We ran DFT-HSE06 on a Sb_Ge center in tetragonal CaMgGe (P4/nmm, tetragonal) (1 in 8) (remark: doubtful: it includes the strain energy of another functional's geometry) and found that its substitution energy is -0.23 eV.